{"formula": "Fe2Mo3O12", "sg": "Pbcn", "case": "element: Li", "xc": "r²SCAN+U", "specific capacity Q at full Li insertion [mAh/g]": 89}
{"formula": "NiCr2Si2O8", "sg": "P21/c, No. 14", "case": "element: Li", "xc": "r²SCAN+U", "specific capacity Q at full Li insertion [mAh/g]": 76}
{"formula": "NaMgScMoO6", "sg": "C2, No. 5", "case": "element: Li", "xc": "r2SCAN meta-GGA", "specific capacity Q at full Li insertion [mAh/g]": 92}
{"formula": "nickel metavanadate", "sg": "C2/m, No. 12", "case": "element: Li", "xc": "r²SCAN+U", "specific capacity Q at full Li insertion [mAh/g]": 198}